crystal; symmetry; case; measured; method; remark; result
ruthenium nickel silicide (RuNiSi₂); P2₁; -; -; vdW-DF-cx; -; calculated band-gap energy 0.00 eV
intermetallic NiCoPt₂; Cmmm; (010) in-plane biaxial strain of +2%; -; vdW-DF-cx; -; total magnetic moment per atom 0.82 μ_B/atom
ordered Mg₀.₅Hg₀.₅Cl₂; P4̄m2; -; -; PBE+D3(BJ); -; calculated band-gap energy 2.36 eV
O₆Si₂Ti; C2; +2% strain applied along the [010] axis; -; rigid-ion Morse (force field); -; "E_strained − E_unstrained 0.963 meV/atom; tension-positive uniaxial stress 1.081 GPa"
intermetallic MnIr₆Ni₅; P4/mmm; -; -; PET-OMat-S (machine-learned potential); -; second-order elastic constant C44 173.9 GPa
lithium gallium telluride; R3̄m; -; -; PET-OMAD-S (machine-learned potential); -; lowest zone-center optical phonon frequency (negative if imaginary) 52.90 1/cm
intermetallic Pd₃Ga₂Sn₂; Cm; -; -; SevenNet-l3i5 (machine-learned potential); without LO-TO splitting; maximum zone-center phonon frequency (no LO-TO splitting) 211 1/cm
barium lead zirconium oxide (BaPbZr₂O₆); Pmm2; (100) in-plane biaxial strain of +3%; -; DFT (r2SCAN); -; calculated minimum direct band gap 4.087 eV
intermetallic CoSn; Pm3̄m; -; -; DFT (LDA); -; "electronic DOS in a window of about ±0.2 eV centered on the Fermi energy 1.072 states/eV per atom; avg. Fermi velocity vF 2.404 10⁵ m/s; spin polarization near EF -48.96 %; G_Hill 25.81 GPa; Young's modulus (Voigt–Reuss–Hill average) 73.34 GPa; second-order elastic constant C11 179.9 GPa"
H₂Na₂OS; Pm; +0.8% strain applied along the [001] axis; -; DFT (LDA); -; "unit-cell parameter a 3.465 Å; cell parameter along the b axis 3.777 Å; cell length c 6.023 Å; crystallographic density Dx 2.050 g/cm3; average distance from each atom to its closest neighbor 1.545 Å; minimum first-shell distance around O 0.979 Å"
ordered Sn₀.₅Ge₀.₅O₂; Pmn2₁; -; -; DFT (PBEsol); -; volume 10.8 A^3/atom
Br₂Cu₃O₄Sr₂; I4/mmm; -; -; DFT (PBEsol); doubtful; total magnetic moment per atom 0.08 μ_B/atom
ordered W₀.₅Mo₀.₅O₂; P6̄m2; (0001) in-plane biaxial strain of -1%; -; PBE+D3(BJ); -; lowest zone-center optical phonon frequency (negative if imaginary) 25.86 1/cm
LaNbO₈Si₂; I4̄m2; at the lattice parameters of YSi₂NbO₈; -; TASK; doubtful; electron band mass 3.95 m₀
WMoIrO9; P4mm; -; -; DFT (LDA); -; electronic DOS in a window of about ±0.4 eV centered on the Fermi energy 0.315 states/eV per atom
yttrium orthoaluminate; R3̄c; -; -; SevenNet-0+D3(BJ) (machine-learned potential); without LO-TO splitting; maximum zone-center phonon frequency (no LO-TO splitting) 758 1/cm
AgHSSr; P4/nmm; at the lattice parameters of SrAgSF; -; DFT (r2SCAN); doubtful; hole eff. mass (directional harmonic avg.) 1.051 m₀
platinum nickel silicide (PtNiSi₂); Pmn2₁; -3% strain applied along the [010] axis; -; DFT (PBE); -; "unit-cell parameter a 3.565 Å; cell parameter along the b axis 5.248 Å; cell length c 5.881 Å; crystallographic density Dx 9.356 g/cm3; average distance from each atom to its closest neighbor 2.366 Å; minimum first-shell distance around Ni 2.380 Å"
trigonal Te; P3121; -1.5% uniaxial strain along [1-100]; unstrained Te (P3121): band gap 0.33 eV; PBE+D3(BJ); doubtful: the gap is so narrow that the bands may be crossed or inverted; calculated minimum direct band gap 0.036 eV
CoP₆Te₂; P6̄2m; -; -; DFT (PBE); doubtful; density of states at the Fermi energy 0.771 states/eV per atom
FeMnO₆P₂; R3m; -; -; DFT (PBEsol); -; maximum site-projected spin moment 4.074 μ_B
intermetallic FeNi₇; Fm3̄m; -; -; DFT (PBE); -; "crystallographic density Dx 8.817 g/cm3; average distance from each atom to its closest neighbor 2.495 Å; unit-cell parameter a 7.058 Å; average distance from the Fe site to its 12 nearest neighbors 2.495 Å"
intermetallic Pt₆ZnSn; P4/mmm; -2.4% strain applied along the [001] axis; -; DFT (PBE); -; "electronic DOS in a window of about ±0.2 eV centered on the Fermi energy 0.740 states/eV per atom; E_strained − E_unstrained 4.282 meV/atom; tension-positive uniaxial stress -3.208 GPa"
VO; Pm-3m; on the lattice of NbO; -; DFT (r2SCAN); -; "electronic DOS in a window of about ±0.2 eV centered on the Fermi energy 0.677 states/eV per atom; spin polarization near EF 58.77 %; maximum site-projected spin moment 0.296 μ_B"